First-principles data

GGA-PBEsol predicts that Cu2CdGeSeS3 (P1) has an arithmetic mean of the Voigt and Reuss shear moduli of 27.94 GPa, an E_VRH of 74.60 GPa, a highest Gamma-point phonon wavenumber of the calculated cell of 343.3 cm⁻¹, an excess enthalpy over a mechanical mixture of I-4 Cu2CdGeSe4 and I-4 Cu2CdGeS4 of 3.188 meV per atom, a VRH Poisson's ratio of 0.335 and a polycrystalline P-wave velocity of 4.740 km s⁻¹. MACE-MPA-0 (machine-learned potential) predicts that VNiIrPt (Pmmm) has a lowest Γ-point phonon frequency excluding acoustic modes (imaginary reported as negative) of 114.2 cm⁻¹. HSE12s predicts that ZrTi2Se6 (R-3) (under biaxial strain of +4.5% in the (0001) plane) has a computed minimum direct band gap of 0.883 eV. LDA gives PbGe2Te3 (Cm) (under biaxial strain of +2% in the (001) plane) a strain energy Es of 4.384 meV per atom and an average in-plane stress (tensile positive) of 1.250 GPa. HSE predicts that Cu3TaS3Te (R3m) (+1.12% shear strain between [0001] and [1-100]) (remark: without LO-TO splitting) has a highest-frequency Γ mode without LO–TO splitting of 427 cm⁻¹. r²SCAN gives Cs2MoOBr5 (I4mm) (under biaxial strain of -3% in the (001) plane) a largest local magnetic moment (spin contribution) of 0.472 μ_B, a strain energy Es of 3.646 meV per atom and an average in-plane stress (tensile positive) of -0.614 GPa. LDA gives ZrV5 (P2/m) a computed bandgap energy of 0.00 eV. GGA-PBEsol gives LiPtAl2 (Fm-3m) (remark: without LO-TO splitting) a highest-frequency Γ mode without LO–TO splitting of 431 cm⁻¹.